Calculated properties

Within r2SCAN on HSE06 geometries, vanadium substituting for Si paired with S substituting for C in 4H-carborundum (4H polytype, charge +1, spin 1, on the quasi-cubic site of C and the quasi-cubic site of Si, about C3v symmetry, nucleus: Si with 3 C at 1.84 to 1.85 Å and 1 S at 2.18 Å, 3.73 Å from the atom with the most spin, mean of 3 alike) is found to have a net spin on the atom (in its Voronoi cell) of 0.013 electrons. A Zn atom (bonded to 4 O; 2.68 Å from the defect) at interstitial H (charge -1; as H on metal; nearest metals In at 1.8 Å, In at 1.9 Å, Zn at 2.7 Å, Zn at 3.4 Å and In at 3.4 Å) in amorphous oxide with a metal composition of In:Ga:Zn = 5:1:3 was studied in HSE06 on r2SCAN geometries (remark: such values missed their lab check; a learned potential made the glass; usually not the lowest form at this charge; includes a lasting rearrangement of the glass), where its quadrupole coupling C_Q of ⁶⁷Zn equals 17.9 MHz. Within r2SCAN on r2SCAN+rVV10 geometries, the reaction Hf-O + NH3 → Hf-NH2 + H-O of one molecule with one Hf-O bond in La2Hf2O7 glass (lowest found in a search over such bonds) (remark: the same calculation in r2SCAN+rVV10 missed its lab check on reaction energies; a learned potential made the glass; the search is unsure in glasses with a metal; the attacked bond doesn't fully break) is found to have a reaction energy (from the free gas and the empty glass, negative if favourable) of 0.31 eV. Within PBEsol on rescaled r2SCAN geometries, an unsupported (100) film with a thickness of 1.1 nm, made of CuAl2 (copper dialuminide) [I4/mcm, tetragonal] (11 atomic layers, both faces Al-terminated and cut 1.09 Å above the next Al layer, with 3.5 H atoms/nm² adsorbed in an ordered layer on the top face, 300 K, current along [001]) (remark: not checked against measurements; partly reconstructed from the ideal cut) is found to have a ballistic conductance per width of 11.8 G₀/nm, a ballistic conductance per cross-sectional area of 0.826 ×10¹⁵ S/m², a ratio to the bulk's ballistic conductance per area of 0.723, a ratio to the bulk's conductivity (at the same constant relaxation time) of 0.549 and a ratio to the clean film's ballistic conductance (along the same crystal direction) of 0.816. Within TASK on r2SCAN+rVV10 geometries, an orthorhombic (Pca2_1) ZrO2(111) ferroelectric capacitor with Ru(0001) electrodes at zero bias (6 cation planes thick, hcp Ru strained to fit the film, abrupt single-domain model, polarization counted from cubic fluorite, with 1/2 F added for each outermost cation at its top interface, polarized away from the top interface) (remark: not checked against measurements) is found to have a shift of the top interface's electron barrier from the stoichiometric interface's of 0.00 eV. Within HSE06 + one-dimensional multiphonon theory, Tc substituting for Zn in wurtzite zinc monoxide (net spin 2 μB at charge +3 and 1 μB at charge +2) (remark: the spin is unsure; from an extrapolated curve; other routes probably dominate; depends on where the coupling is taken; such values missed their lab check badly, and real capture can be far faster) is found to have a direct multiphonon capture cross-section at 300 K (electron capture at charge +3) of 1e-16 cm², a direct multiphonon capture cross-section at 150 K (electron capture at charge +3) of 1.6e-16 cm², a direct multiphonon capture cross-section at 450 K (electron capture at charge +3) of 8.1e-17 cm², a direct multiphonon capture coefficient at 300 K (electron capture at charge +3) of 2.4e-09 cm³/s and an activation energy of the capture cross-section near 300 K (electron capture at charge +3) of -0.01 eV. Vacancy-assisted K migration in AuAl2 (gold dialuminide) [Fm-3m, cubic] (on Al's site, paired with a vacancy of Al) was studied in r2SCAN (remark: not checked against measurements; activation energies built on it missed their lab check), where its migration barrier (in all three dimensions) equals 1.22 eV. As on N's site next to interstitial N in wurtzite GaN [P63mc] (net spin 1 μB at charge +2 and 0 μB at charge +1) was studied in HISS (remark: it has rearranged away from the named sites; one charge is never the lowest (negative U); the pair isn't bound at some charges; this method missed its lab check), where its transition level above valence band (+2/+1) equals 1.44 eV and its transition level below conduction band (+2/+1) equals 2.62 eV. Mo randomly substituted for W in WC (tungsten monocarbide) [P-6m2, hexagonal] (11.8 per 100 lattice sites, or 24% of the W sites) was studied in PBEsol, where its shortest distance from Mo to the nearest Mo equals 2.82 Å, its shortest distance from Mo to the nearest W equals 2.82 Å, its shortest distance from Mo to the nearest C equals 2.18 Å, its shortest distance from W to the nearest W equals 2.82 Å, its shortest distance from W to the nearest C equals 2.18 Å and its shortest distance from C to the nearest C equals 2.81 Å. Within r2SCAN, an O atom (of a hydroxyl; neighbours Zn at 1.90 Å (which has 4 O), Zn at 1.95 Å (4 O), Zn at 2.03 Å (5 O); H at 1.032 Å; 1.03 Å from the defect) at interstitial H (charge +1; as a hydroxyl; nearest metals Zn at 2.3 Å, Zn at 2.4 Å, Zn at 2.5 Å, Ga at 2.6 Å and In at 2.9 Å) in amorphous InGaZnO4 generated with a cooling rate of 3 K/ps (remark: such values missed their lab check; a learned potential made the glass; includes a lasting rearrangement of the glass; the sign means little, as η is near 1) is found to have a quadrupole coupling C_Q of ¹⁷O of -2.98 MHz and a field-gradient asymmetry η of 0.91. TiO2 (rutile, 16 f.u.) with B-for-Ti substitution (×3) and interstitial B (×1) (lowest arrangement found, stress-free, space group P1) was studied in r2SCAN+rVV10 (remark: not checked against measurements; the rutile cell can't hold a distortion that may lower it), where its mean bond length of Ti equals 1.934 Å, its shortest bond of Ti equals 1.754 Å, its effective coordination number of Ti equals 5.4, its largest displacement of Ti from its ideal site equals 0.34 Å, its mean bond length of B equals 1.409 Å and its shortest bond of B equals 1.355 Å. Within r2SCAN, Al-on-Hf substitutional defect near the amorphous HfO2/amorphous Al2O3 heterointerface (5.5 Å into the amorphous HfO2 from interface 2, at a site bonded to 6 O, Fermi level at the VBM of amorphous HfO2, against fcc Al and hcp Hf) (remark: one site in one model; not checked against measurements) is found to have a formation energy (charge 0) of 4.22 eV and a formation energy (charge -1) of 4.41 eV. Within binary-encounter-Bethe (BEB) theory on G0W0 levels//ωB97X-D3(BJ), gaseous CH2CHO (name: vinoxy radical) (remark: not checked against measurements) is found to have an electron-impact ionization rate coefficient (Maxwellian electrons, kT = 2 eV) of 1e-16 m³/s, an electron-impact ionization rate coefficient (Maxwellian electrons, kT = 3 eV) of 9.2e-16 m³/s, an electron-impact ionization rate coefficient (Maxwellian electrons, kT = 5 eV) of 6.6e-15 m³/s and an electron-impact ionization rate coefficient (Maxwellian electrons, kT = 10 eV) of 3.8e-14 m³/s. Within binary-encounter-Bethe (BEB) theory on G0W0 levels//ωB97X-D3(BJ), gaseous n-C6H14 (name: hexane) (remark: not checked against measurements) is found to have an electron-impact ionization rate coefficient (Maxwellian electrons, kT = 2 eV) of 2.5e-16 m³/s, an electron-impact ionization rate coefficient (Maxwellian electrons, kT = 3 eV) of 2.6e-15 m³/s, an electron-impact ionization rate coefficient (Maxwellian electrons, kT = 5 eV) of 2e-14 m³/s and an electron-impact ionization rate coefficient (Maxwellian electrons, kT = 10 eV) of 1.2e-13 m³/s. A Zn atom (with a share of the trapped electrons; neighbours O at 1.96, 2.04 and 2.17 Å; nearest metal Zn at 2.48 Å; 4.04 Å from the defect) at interstitial H (charge -1; as a hydroxyl; nearest metals Zn at 2.5 Å, Zn at 2.6 Å, Zn at 2.6 Å, In at 2.7 Å and In at 2.7 Å) in amorphous In-Zn oxide (In:Zn = 1:2) was studied in HSE06 on r2SCAN geometries (remark: such values missed their lab check; a learned potential made the glass; it may ionize in a larger cell; metals trap two of the electrons, and in HSE06 such forms are almost never as stable as charge +1; includes a lasting rearrangement of the glass), where its quadrupole coupling C_Q of ⁶⁷Zn equals 24.6 MHz and its field-gradient asymmetry η equals 0.71. a 5-layer stack of InSe in AbbA CaaC AbbA BccB CaaC stacking (sites lettered from the bottom, anions in capitals) was studied in r2SCAN+rVV10 (remark: not checked against measurements), where its interlayer binding energy (per interface) equals 14.89 meV/Å², its electrostatic potential step (vacuum above minus below) equals -1.0 mV and its out-of-plane 2D polarization (positive upward) equals -0.009 pC/m.